DFT results

Formula  System  Functional  Remark  Areal number density of film Zr to electrode Al contacts [per nm²]  Shortest Zr(film)–Al(electrode) distance [angstrom]  avg. contact length, film Zr to electrode Al [angstrom]  Areal number density of film Hf to electrode Al contacts [per nm²]  Shortest Hf(film)–Al(electrode) distance [angstrom]  avg. contact length, film Hf to electrode Al [angstrom]
(001)-oriented polar orthorhombic Hf₀.₅Zr₀.₅O₂ film (space group Pca2_1) between two short-circuited RuAl(110) electrodes  8 cation planes thick, ordered alloy, CsCl-type RuAl strained to fit the film, abrupt single-domain model, polarization counted from cubic fluorite, with 1/2 O removed for each outermost cation at its top interface, polarized away from the top interface, at the interface that the polarization points away from  r2SCAN+rVV10  not checked against measurements  6.3  2.87  3.22  5.0  3.07  3.25